Calculated properties

formula; space group; theory; mean distance from Te to its 4 nearest neighbours [Å]
monoclinic CdHgZn6Te8; Cm; r2SCAN meta-GGA; 2.699